r²SCAN ΔSCF on r²SCAN+rVV10 geometries run on AlN(0001) with 0.75 ML NH2 and 0.25 ML NH3 together capping every top Al atom, Al atom (bonded to 2 C and Cl, and to N of the surface) of intact adsorbed AlMe2Cl, surface coverage 1.00 nm⁻² (remark: its lab check passed, but had no case like this; the slab has an unscreened polarization field) finished: final-state component of the Al 2p3/2 CLS (referenced to the substrate line) = 0.46 eV